Computed values

When an N vacancy near the interface of Si3N4 deposited on the polar faces of Al0.25Ga0.75N (within Al0.25Ga0.75N at 3.9 Å from interface 1, formed by Si3N4 and the metal-polar (0001) surface of Al0.25Ga0.75N) is calculated with TASK (remark: one site in one model; shallow levels aren't counted), the equilibrium charge state with E_F = E_VBM of Al0.25Ga0.75N is 3 e and the favored charge state under n-type-limit conditions, E_F = E_C of Al0.25Ga0.75N is -1 e.